Simulation summary

TiPt2(010) slab (space group No. 71), 5.7 Å thick layer
functional: DFT-HSE06
density of states within about 0.2 eV of the Fermi level: 0.591 states/eV per atom

NiSi, (001) film, about 11 Å thick, with Ir for the outermost Ni
functional: optB88-vdW
density of states within about 0.2 eV of the Fermi level: 0.361 states/eV per atom

WGe2 (space group I4/mmm)
functional: DFT-PBEsol
density of states within about 0.2 eV of the Fermi level: 0.283 states/eV per atom
mean Fermi velocity: 4.630 10⁵ m/s

Ti3SiC, thin film exposing the (001) face, around 12 Å in thickness, indices relative to the ordered structure's axes
functional: DFT-HSE06
density of states within about 0.2 eV of the Fermi level: 0.530 states/eV per atom

TaRh(101) slab (space group No. 123), 18.2 Å thick layer
functional: HISS+SOC
density of states within about 0.2 eV of the Fermi level: 0.564 states/eV per atom

RhBi2(010) slab (space group No. 14), 13.6 Å thick layer
functional: DFT-r2SCAN
density of states within about 0.2 eV of the Fermi level: 0.429 states/eV per atom

VMoAs4(010) slab (space group No. 8), 6.5 Å thick layer
functional: DFT-PBEsol
density of states within about 0.2 eV of the Fermi level: 0.470 states/eV per atom

PtTe5(100) slab (space group No. 65), 6.2 Å thick layer
functional: DFT-HSE06
density of states within about 0.2 eV of the Fermi level: 0.472 states/eV per atom